a Sc₂Ge₂Te₅(010) slab [Cm] (film thickness 11.7 Å) was studied in r²SCAN, where its electron affinity equals 3.77 eV.
Within r²SCAN, the (11-20) surface of Ga2Al2BAs5 [R3m] (3.9 Å film) is found to have an electron affinity of 3.72 eV.
Within LDA, a Bi₂Ti₂O₇(110) slab [C2/m] (film thickness 5.6 Å) is found to have an electron affinity of 4.77 eV.
Within HISS, a MgHN(110) slab [Ama2] (film thickness 8.8 Å) is found to have an electron affinity of 1.77 eV.